Computed values

MgBiF6 (space group C2/m) was studied in r2SCAN+D3(BJ), where its enthalpy of formation equals -2.73 eV/atom.
Within DFT-PBEsol, Ru4IrRh3Co6 (space group Pm) is found to have an enthalpy of formation of 0.11 eV/atom.